Calculated properties

compound; theory; remark; barrier height from the adsorbed reactant to the transition state [eV]
BF* dissociation to B* and F* on the Ru(0001) surface; RPBE//rev-vdW-DF2; -; 2.09
reaction MoH(Cp)* → MoH* + (Cp)* on Mo(110); rev-vdW-DF2; this method missed its lab check; 0.41